DFT results

HSE06 gives a vacancy–F defect pair (V_Si–F_i) in diamond cubic Si (space group Fd-3m, cubic) (charge -1, spin 1, about C3v symmetry, nucleus: Si with 4 Si at 2.36 to 2.37 Å, 3.91 Å from the atom with the most spin, mean of 6 alike) (remark: the isotropic part lacks core polarization) a principal ²⁹Si hyperfine value (smallest in size) of -10.9 MHz, a principal ²⁹Si hyperfine value (middle in size) of -11.3 MHz and a principal ²⁹Si hyperfine value (largest in size) of -16.0 MHz.